compound	space group	case	method	result
FeB₄	P6₃/mmc	-	r²SCAN	density of states within about 0.4 eV of the Fermi energy 0.267 states/eV per atom; spin polarisation near the Fermi level -21.49 %
CeNiSb₂	P4/nmm	neutral V_Ce defect, supercell size: 32 atoms	HSE	density of states within about 0.4 eV of the Fermi energy 0.736 states/eV per atom